Calculated properties

| compound | space group | system | theory | mean density of states in a window of roughly ±0.2 eV centred on EF [states/eV per atom] |
|---|---|---|---|---|
| NbPdGa | I4mm, No. 107 | (1 1 0)-oriented surface, 10.2 Å thick | DFT (r2SCAN) | 0.567 |